Simulation summary

## Ag3Cu2Al5 (space group Cm), zinc replacing aluminum (ZnAl) (next to 1 Ag, 6 Al and 5 Cu), 1 out of 15
HSE results
substitution energy: -0.11 eV

## La2TiIr3Si4 (space group C222), In substituting for Si (site 2 of 3), 1 in 12
r2SCAN+SOC results
remark: doubtful: it includes the strain energy of another functional's geometry
substitution energy: 1.57 eV

## MoPd6Al (space group P4/mmm), Pb substituting for Mo, 1 in 4
GGA-PBEsol results
substitution energy: -0.88 eV

## SnPtGe (space group F-43m), neutral Ge vacancy, 24-atom cell
r²SCAN results
average displacement of first-nearest-neighbor atoms away from the defect site: 0.094 Å
max. displacement of host atoms: 0.117 Å

## InGaB2N4 (space group I-42m), neutral Ga-on-B antisite, 72-atom cell
HSE results
theoretical max. energy gap near E_F: 3.302 eV
theoretical HOMO-LUMO gap: 3.302 eV

## tetragonal lanthanum vanadate, gallium replacing vanadium (Ga_V), 1 out of 6
r2SCAN+rVV10 results
substitution energy: 8.12 eV

## cubic Laves phase TiCo2, platinum replacing cobalt (PtCo), 1 out of 16
r²SCAN results
substitution energy: -0.69 eV

## Sn2Ge5C (space group Pm)
HSE results
remark: doubtful: it includes the strain energy of another functional's geometry
heat of formation: 0.38 eV atom⁻¹

## In5N2P2Sb (space group I-4m2), (100) slab, 5.9-Å-thick slab
r²SCAN results
remark: doubtful: it includes the strain energy of another functional's geometry
surface energy σ: 0.67 J/m2

## AgPb2ClBr4 (space group C2/m), (100) surface, 5.9 Å film
HSE results
theoretical E_g (direct): 3.046 eV

## Ba2HfSe4 (space group I4/mmm), (100) slab, 12.8-Å-thick slab
BEEF-vdW results
theoretical bandgap energy: 0.78 eV

## TiRuAl5 (space group P4/mmm), niobium replacing titanium (NbTi), 1 out of 4
r2SCAN+SOC results
electronic density of states near the Fermi level (within about 0.4 eV): 0.394 states/eV per atom

## Ti6Pt7Al16 (space group Fm-3m), gold replacing platinum (AuPt) (site 1 of 2), 1 out of 7
r²SCAN results
electronic density of states near the Fermi level (within about 0.4 eV): 0.294 states/eV per atom

## Sr2PdPt3Sb4 (space group P-4m2)
r2SCAN+SOC results
electronic density of states near the Fermi level (within about 0.4 eV): 0.460 states/eV per atom

## CuAgCdSnSe4 (space group C2)
B1WC results
remark: doubtful: it includes the strain energy of another functional's geometry
excess enthalpy over a mechanical mixture of I-42m Cu2CdSnSe4 and I-42m Ag2CdSnSe4: -0.879 meV atom⁻¹

## Ru6IrAg (space group P4/mmm), neutral iridium vacancy (VIr), 32-atom host supercell, chemical potentials taken from the elemental phases
PET-OMat-S (machine-learned potential) results
formation energy E_f: 3.52 eV

## Ti2Ni2Ga (space group P4/mbm)
MACE-MPA-0 (machine-learned potential) results
volume per atom: 13.9 Å³/atom

## WN (space group Pm-3m)
HSE12 results
electronic density of states near the Fermi level (within about 0.4 eV): 0.192 states/eV per atom

## Ag17Cu3 (space group P1)
r²SCAN results
lattice parameter along the a axis: 6.398 Å
unit-cell parameter b: 7.538 Å
c-axis lattice parameter: 7.562 Å

## Nb3TeI7 (space group P3m1), freestanding sheet, 3-layer
HSE06+D3(BJ) results
remark: doubtful: the gap is so narrow that the bands may be crossed or inverted
theoretical bandgap energy: 0.11 eV

## Ta2NbCN2 (space group Cm), neutral nitrogen vacancy (VN) (next to 4 Nb and 2 Ta), 36-atom host supercell, chemical potentials taken from the elemental phases
r²SCAN results
formation energy E_f: 4.11 eV

## FeNiAu2 (space group P4mm)
PBEsol+DMFT results
max. long-lived d moment (PM state): 2.539 μB
largest instantaneous d-shell moment m_inst: 2.744 μB

## Cs2BaCdAs2 (space group P-4m2)
PET-OMAD-S+D3(BJ) (machine-learned potential) results
Voigt–Reuss–Hill shear modulus: 9.56 GPa
VRH-averaged elastic modulus E: 25.40 GPa
single-crystal elastic constant C11: 37.19 GPa
single-crystal elastic constant C12: 22.54 GPa
single-crystal elastic constant C13: 15.91 GPa
single-crystal elastic constant C33: 39.83 GPa

## ordered In0.2Al0.8P (space group I-4), (100) slab, 17.5-Å-thick slab
GGA-PBEsol results
surface energy σ: 1.55 J/m2